hybrid DFT (HSE06) predicts that the Rb₂LiIrH₆(11-20) surface (space group P-3m1) (5.9 Å thick) has a computed band gap of 3.39 eV.
DFT-PBEsol gives the HfZr₂Ag(110) surface (space group P4/mmm) (11.1 Å thick) a computed band gap of 0.00 eV.